r2SCAN meta-GGA predicts that a hydrogen interstitial complexed with yttrium at the hafnium position (H_i–Y_Hf) in HfZrO4 [Pc] (polar orthorhombic phase, Hf and Zr in alternate (001) planes, charge -2, C1 symmetry, atom: the defect's H, with 1 Zr, 1 Hf, 5 O and 1 Y as neighbours) has an Einstein frequency along the stiffest axis (all other atoms fixed) of 1474 1/cm, an Einstein wavenumber along the intermediate principal axis (all other atoms fixed) of 1172 1/cm and a single-atom vibrational frequency in the softest direction with all other atoms frozen of 1085 1/cm.
CCSD(T) with measured sublimation enthalpies predicts that the reaction Ru(CH3)Cp(CO)2(g) + CH3CH2OH(g) → Ru(s) + CpH(g) + CH3CHO(g) + 2 CO(g) + CH4(g) has a reaction enthalpy at 298 K of 1.15 eV.
B2GP-PLYP-D3(BJ)//ωB97X-D3(BJ) predicts that the gas-phase dissociative ionization e⁻ + ZrF → Zr⁺ + F + 2 e⁻ (remark: not checked against measurements; a ground state's spin is unsure; spin-contaminated; an atom's spin-orbit lowering may be too small) has a thermochemical threshold Eth(0 K) of 12.82 eV.
ωB97M-V//ωB97X-D3(BJ) predicts that the gas-phase ion-pair formation e⁻ + InCl2(dmae) → InCl(dmae)⁺ + Cl⁻ + e⁻ (dmae: 2-dimethylaminoethoxo) (remark: not checked against measurements) has a thermochemical threshold Eth(0 K) of 7.01 eV.